Crystal; Space group; System; Method; Fraction of bulk bonds broken in the ideal cut (bond cutoff 3.11 Å) [%]; Ratio of undercoordinated to total atoms Nuc/N_tot for the ideal bulk truncation [%]
AlIr; No. 221; free-standing 0.57 nm diameter [111] nanowire, Al₅Ir₅ per period, 10 atoms in total; r2SCAN; 46; 100